DFT results

According to SevenNet-l3i5 (machine-learned potential), neutral V_P (site 4 of 6) in ordered GaP0.75As0.25 (Pm, #6) (32 atoms per supercell, pure elements as reference) has an energy of formation of 2.69 eV. According to GAM, a neutral H interstitial in YTi2Rh2 (I4/mmm) (25-atom cell, from the pure elements) (remark: doubtful: it includes the strain energy of another functional's geometry) has an energy of formation of 0.15 eV. At the r²SCAN+D3(BJ) level, neutral V_Pd (10-fold site) in TiPd5Sb (P4/mmm, #123) (28 atoms per supercell, pure elements as reference) (remark: doubtful: it includes the strain energy of another functional's geometry) shows an energy of formation of 1.76 eV. At the DFT-r2SCAN level, a neutral O vacancy in K2MoO2S2 (C2/c) (28-atom cell, from the pure elements) shows an energy of formation of 4.65 eV. According to DFT-r2SCAN, neutral V_Zr in ZrNbGe2Sb2 (P4mm, #99) (24 atoms per supercell, pure elements as reference) has an energy of formation of 4.00 eV. At the DFT-r2SCAN level, neutral V_F in TlGaF6 (R-3, #148) (32 atoms per supercell, pure elements as reference) shows an energy of formation of 3.48 eV. At the DFT-r2SCAN level, neutral V_Si (next to 4 C) in Si4C3Sn (R3m, #160) (32 atoms per supercell, pure elements as reference) shows an energy of formation of 4.95 eV. According to r²SCAN+D3(BJ)-ATM, a neutral O interstitial in V3Pd2 (I4/mmm) (25-atom cell, from the pure elements) has an energy of formation of -0.53 eV. At the PET-MAD-S 1.6 (machine-learned potential) level, a neutral Y-on-La antisite in MgLa2YO (P4/mmm) (30-atom cell, from the pure elements) shows an energy of formation of 0.08 eV. According to DFT-r2SCAN, neutral V_S in Pd5S2 (P-1, #2) (S-rich limit, 28-atom supercell) has an energy of formation of 1.64 eV. According to rev-vdW-DF2, neutral Al_Cu in HfTiCo2Cu2Al2 (P-4m2, #115) (32 atoms per supercell, pure elements as reference) (remark: doubtful: it includes the strain energy of another functional's geometry) has an energy of formation of -0.04 eV. At the BEEF-vdW level, a neutral Si interstitial in ScNi2Si (P63/mmc) (32-atom cell, from the pure elements) (remark: doubtful: it includes the strain energy of another functional's geometry) shows an energy of formation of -0.05 eV. At the SOGGA11 level, a neutral Ca vacancy (7-fold site) in Ca5Al4 (C2/m) (36-atom cell, Al-rich) (remark: doubtful: it includes the strain energy of another functional's geometry) shows an energy of formation of 1.46 eV. According to PET-OMat-S (machine-learned potential), neutral V_Co in W2IrCo (P4/mmm, #123) (32 atoms per supercell, pure elements as reference) has an energy of formation of 2.91 eV. According to DFT-PBEsol, neutral V_Bi in Zr6GaBi2 (P-62m, #189) (27 atoms per supercell, pure elements as reference) has an energy of formation of 3.89 eV. At the vdW-DF-cx level, neutral V_Zr in CsCuZrSe3 (Cmcm, #63) (36 atoms per supercell, pure elements as reference) (remark: doubtful: it includes the strain energy of another functional's geometry) shows an energy of formation of 6.37 eV.